Simulation summary

GdN [Fm-3m] by GGA-PBE -> net magnetic moment 3.50 μB per atom [measured: saturation moment per atom = 3.3 μB (0 K)]
Ge9Si [I-4m2], +1.2% biaxial strain in the (001) plane by r²SCAN -> volume 22.9 Å³ per atom
NbMoSe₄, 2D sheet, biaxial in-plane strain ε = -1.6% by r²SCAN -> density of states within about 0.2 eV of the Fermi level 0.637 states/eV per atom
WMoN₂ [P-3m1], [0001]–[1-100] shear strain: +3% by GGA-PBE -> calculated band gap 0.00 eV